Simulation summary

1. O vacancy near the HfSiO4-on-Si(001) interface after Cl addition to the defect, 0.4 Å into the amorphous HfSiO4 from interface 1, the upper (001) face of Si against HfSiO4: HSE06 (remark: one site in one model; shallow levels aren't counted) defect charge stable across the Si bandgap 1 e
2. interstitial O near the SiO2/Si(111) interface, 2.5 Å into the Si from interface 2, bonded to 2 Si at charge 0: HSE06 (remark: one site in one model; shallow levels aren't counted) defect charge stable across the Si bandgap 0.00 e